Computed values

With transition-state theory on RPBE//r2SCAN+rVV10, we obtain for the reaction O-AlMe2* + N2O → O-AlMe(OMe)* + N2 (oxidant's insertion; following O-H* + AlMe3 → O-AlMe2* + CH4; the grafted Al is bonded to one O and one OH of the surface) on α-cristobalite SiO<sub>2</sub>(101) with 4.9 Q3 silanols (single Si-OH) per nm² (1.63 nm² supercell) (remark: not checked against measurements) a base-10 logarithm of the per-site rate (s⁻¹, per free site) of barrier crossing from the gas at 1 Torr and 100 °C of -21.6, a base-10 logarithm of the per-site rate (s⁻¹, per free site) of barrier crossing from the gas at 1 Torr and 200 °C of -16.3, a base-10 logarithm of the per-site rate (s⁻¹, per free site) of barrier crossing from the gas at 1 Torr and 300 °C of -12.8 and a base-10 logarithm of the per-site rate (s⁻¹, per free site) of barrier crossing from the gas at 1 Torr and 400 °C of -10.4.
Calculations on the reaction SiH4(g) + H* → SiH3* + H2(g) (exchange with a surface group; the molecule's Si atom gives one of its own H atoms to the leaving group, and takes the surface's) at a surface Si atom on H-passivated Si(001)-(2×1) with +3.0% biaxial in-plane strain (2.51 nm² supercell) with transition-state theory on RPBE//r2SCAN+rVV10 (remark: not checked against measurements) yield a base-10 logarithm of the per-site rate (s⁻¹, per free site) of barrier crossing from the gas at 1 Torr and 400 °C of -14.2, a base-10 logarithm of the per-site rate (s⁻¹, per free site) of barrier crossing from the gas at 1 Torr and 600 °C of -9.8, a base-10 logarithm of the per-site rate (s⁻¹, per free site) of barrier crossing from the gas at 1 Torr and 800 °C of -7.0 and a base-10 logarithm of the per-site rate (s⁻¹, per free site) of barrier crossing from the gas at 1 Torr and 1000 °C of -5.0.